| Formula | Symmetry | Case | Theory | Remark | Result |
|---|---|---|---|---|---|
| a-Si3N4 with 4.3 NH2/nm² and 4.3 NH/nm² | - | reaction N-H* + HfCp(NMe2)3 → N-Hf(C5H5)(NMe2)2* + HNMe2 (HfCp(NMe2)3 = (cyclopentadienyl)tris(dimethylamido)hafnium) at a full inhibitor layer of 1,2,4-triazole (bound by triazole + NH2* → C2H2N3* + NH3; 3.4 per nm²), less one molecule per cell,, lateral cell area 1.16 nm², under 10 Pa of gas | transition-state theory on HSE06-D3(BJ)//r²SCAN+rVV10 | not checked against measurements; a lower path may exist; an unconfirmed saddle; its edge-sharing tetrahedra may be unusually reactive; one patch of a glass that a learned potential made; the slab has a lower form; with estimated vibrations | Arrhenius activation energy of the reaction from the adsorbed state at 250 °C 1.57 eV; log10 of the surface reaction rate constant relative to the adsorbed state, k in s⁻¹, T = 250 °C -5.5; log k_b (base 10, backward reaction, s⁻¹) at 250 °C 11.3; log10 of the reaction probability at 250 °C -13.8 |
| Si(100)-(2×1):Cl with one Cl per dimer atom | - | etch step (*Si)2(*SiCl)SiCl + MeOH(g) → (*Si)2(*SiCl)Si(OCH3) + HCl(g) (MeOH replacing Cl), cell area 1.18 nm² | r²SCAN+rVV10 | - | zero-point contribution to the activation barrier measured from the adsorbed reactant 0.04 eV; vibrational zero-point correction to the saddle-point energy relative to the infinitely separated reactants 0.05 eV; ΔZPE_ads (before reaction) 0.02 eV; zero-point energy correction to the reaction energy from separated reactants to separated products -0.09 eV |
| bare TiN(100) | - | RuO4 adsorbed on a full inhibitor layer of butylamine (bound by BuNH2 → C4H10N* + ½ H2; 5.6 per nm²), less one molecule per cell,, 1.78 nm² cell | transition-state theory on r²SCAN+rVV10 | not checked against measurements; the adsorbed precursor has a lower state, perhaps behind a barrier; with estimated vibrations | Arrhenius desorption activation energy of the intact molecule at 250 °C 3.55 eV; log10 of the pre-exponential for desorption of the adsorbed molecule without reaction, in s⁻¹, at 250 °C 17.8; log10 of the first-order rate constant for molecular desorption in s⁻¹ at 150 °C -24.5; log10 of the first-order rate constant for molecular desorption in s⁻¹ at 250 °C -16.4; log10 of the first-order rate constant for molecular desorption in s⁻¹ at 350 °C -10.9 |
| TaSi2 | P6222 | Ta vacancy | PBEsol + defect scattering theory | not checked against measurements | direction-averaged residual resistivity per atomic percent in the dilute limit 68.2 μΩ cm per at.% |
| reaction Sc(acac)* → Sc(CH3C(O)CHC(CH2)O)* + H* on Al/Sc-terminated Al3Sc(111) | - | acac: acetylacetonate | harmonic transition-state theory on r²SCAN+rVV10//rev-vdW-DF2 | the same calculation in rev-vdW-DF2 missed its lab check on barriers | log10 k_f(200 °C) in s⁻¹ 4.8; log10 k_f(300 °C) in s⁻¹ 6.2; log10 k_f(400 °C) in s⁻¹ 7.1; log10 of the backward rate constant in site⁻¹ s⁻¹ at 300 °C and unit coverages 5.1 |
| 3C-SiC | - | silicon–carbon divacancy, ground-state configuration in each charge state | HSE06 | not checked against measurements | formation energy change ΔE_form at the VBM for defect charge +1 and a -1.5% hydrostatic change in cell volume -3 meV; formation energy change ΔE_form at the VBM for defect charge +1 and a +1.5% hydrostatic change in cell volume -19 meV; change in defect formation energy at -2% biaxial strain in the (001) plane, most favorable orientation, charge state +1, Fermi level at the VBM -37 meV; change in defect formation energy at +2% biaxial strain in the (001) plane, most favorable orientation, charge state +1, Fermi level at the VBM 19 meV; change in defect formation energy at -1% strain under uniaxial stress along [110] for charge state +1, most favorable orientation, Fermi level at the VBM 9 meV; change in defect formation energy at +1% strain under uniaxial stress along [110] for charge state +1, most favorable orientation, Fermi level at the VBM -4 meV |
| InGaZnO4 | P2/m | Sb dopant on a Ga site, cation-ordered cell, M = 0 μB at charge +2, M = 1 μB at charge +1 | HISS | one charge is never the lowest (negative U) | configuration coordinate displacement ΔQ for the +2/+1 transition 3.61 amu^½ Å; largest shift in atomic position between the relaxed +2 and +1 charge states 0.22 angstrom |
| (101) surface of α-cristobalite SiO2 with 4.9 Q³ silanols/nm² | - | band of the Hf-O stretch of OH bonded to Hf (the 3rd highest in wavenumber of 3 such; 2 modes per cell) at the reacting site before the step Hf-O-H* + HfCl4 → Hf-O-HfCl3* + HCl (earlier: HfCl4 binds at O-H and loses Cl as HCl, then H2O replaces the grafted group's Cl with OH, releasing HCl (three times)), 1.6 nm² surface cell | r²SCAN+rVV10 | such values missed their lab check in r2SCAN+rVV10 | lowest harmonic frequency in the band 536 1/cm; maximum harmonic wavenumber among the band's modes 552 1/cm; harmonic wavenumber for polarization perpendicular to the surface 538 1/cm; ω_harm (E ∥ surface) 546 1/cm |
| amorphous HfO2 with 6.7 OH per nm² | - | surface O atom (bonded to 3 Hf; 3.9 Å below the adsorbate-free surface's top heavy atom) beside intact adsorbed Sn(NMe2)4, coverage 0.84 per nm² | PBEsol ΔSCF on r²SCAN+rVV10 geometries | its lab check passed, but had no case like this; one small patch, and a learned potential made the glass; at best metastable, as a reacted form is lower; a bond of the surface opens | O 1s binding energy (referenced to the vacuum level of the adsorbate-free surface, calibrated to one measured line) 534.42 eV; binding energy offset of the oxygen 1s photoemission peak from the substrate's own peak -0.09 eV |
| free pair of neutral nitrogen and bromine atoms | - | lowest state found, referenced to the free atoms | scalar-relativistic LDA | not checked against measurements | two-body interaction energy at 0.9 Å separation 64.45 eV; two-body interaction energy at 1 Å separation 35.95 eV; two-body interaction energy at 1.1 Å separation 18.78 eV; two-body interaction energy at 1.2 Å separation 8.628 eV; two-body interaction energy at 1.3 Å separation 2.727 eV; two-body interaction energy at 1.4 Å separation -0.614 eV |
| gaseous PH3⁺ | - | doublet, cation of: phosphine | ωB97X-D3(BJ) | - | harmonic normal-mode frequency no. 1 of 6 counted from the lowest 761 1/cm; harmonic normal-mode frequency no. 2 of 6 counted from the lowest 1056 1/cm; harmonic normal-mode frequency no. 3 of 6 counted from the lowest 1057 1/cm; harmonic normal-mode frequency no. 4 of 6 counted from the lowest 2503 1/cm; harmonic normal-mode frequency no. 5 of 6 counted from the lowest 2570 1/cm; harmonic normal-mode frequency no. 6 of 6 counted from the lowest 2570 1/cm |
| adsorbate-free Mo (110) facet | - | N atom (in C2H6N; bonded to 2 C, and to 2 Mo of the surface) of reacted Ta(NMe2)5 (split into C8H24N4Ta (on Mo) and C2H6N (on Mo)), θ = 0.89 nm⁻² | PBEsol ΔSCF on r²SCAN+rVV10 geometries | its lab check passed, but had no case like this; other products may be lower | N 1s BE (vs. E_F, one-point calibration to experiment) 398.68 eV |
| V_O in TaN(001)/a-Al2O3/TaN(001) with 4.8×10¹⁴ cm⁻² extra O | - | site in the amorphous Al2O3 film with 3 Al bonds, 5.9 Å from the electrode's outermost plane at interface 1, 8.0×10¹³ cm⁻² | HSE06 | one site in one model; includes a wider rearrangement of the stack; not checked against measurements | formation energy at the metal gate Fermi level, chemical potential from O2 molecules 6.53 eV; O scavenging energy with the electrode interior taking up this site's O interstitially (negative = energy gain) 6.05 eV; ΔE(O: this site → nearer interface), negative if favorable 4.16 eV |
| fcc Cu(111) / bcc Mo(110) junction | - | stack order bottom → top, 11:9 coincidence-lattice match, strained by at most 1%, twist angle 5° between consecutive crystals' close-packed rows | PBEsol + Landauer transport | the same calculation in r2SCAN missed its lab check; an idealized interface | RA product 1.35 fΩ m²; ⟨R⟩ for electrons impinging from the bottom Cu lead 59.2 %; mean reflection coefficient for electrons arriving from the top Mo layer 63.0 %; Landauer G/A 0.4534 ×10¹⁵ S/m² |
| reaction IrClBr2(g) + e⁻ → IrClBr⁺(g) + Br(g) + 2e⁻ | - | - | CCSD(T)//ωB97X-D3(BJ) | not checked against measurements; a ground state's spin is unsure | thermochemical threshold E_th(0 K) 11.79 eV |
| CoAl | Pm-3m | one C atom captured by the Co monovacancy, C with 1 Co and 4 Al neighbors | r2SCAN | run without spin, though r2SCAN would give the crystal moments; rough, from a coarse k-mesh | defect relaxation volume 2.4 Å^3 |